Computed values

NiAl4 in R-3m by r2SCAN-L → density of states within about 0.2 eV of the Fermi level 0.378 states/eV per atom
Sr$_2$ZnO$_2$Br$_2$ in No. 12 by LDA (remark: doubtful: it includes the strain energy of another functional's geometry) → energy of formation -2.45 eV per atom
LaZrCo2Si2 in P-3m1, -1% biaxial strain in the (0001) plane by PBEsol → volume 17.0 Å³ per atom
Cs$_2$LiInI$_4$ in No. 10 by r²SCAN → mean distance from the Li site to its 6 nearest neighbours 3.269 Å
NS2O in P-1 by HSE06+D3(BJ) → calculated smallest direct gap 3.377 eV
KSbSe$_2$ in No. 15, using the KSbS$_2$ cell parameters by r²SCAN → calculated smallest direct gap 1.275 eV
NaSnH in No. 11 by PBEsol → lowest optical phonon at the zone centre (negative if imaginary) 82.57 cm⁻¹
Y2ScPt6Pd3 in C2/m, +0.75% biaxial strain in the (010) plane by PET-MAD-S 1.6 (machine-learned potential) → lowest optical phonon at the zone centre (negative if imaginary) 62.99 cm⁻¹
In$_2$Ti$_2$O$_7$ in No. 12, -1% isotropic strain within the (001) plane by PBEsol → volume 13.5 Å³ per atom
Hf$_2$AlN MAX phase by OFR2 → density of states within about 0.2 eV of the Fermi level 0.341 states/eV per atom
LuCoBN in P4/nmm by MS1 → density of states within about 0.2 eV of the Fermi level 0.198 states/eV per atom
Na4Cu2PSb in Amm2 by PBEsol → mean electron mass 0.25 electron masses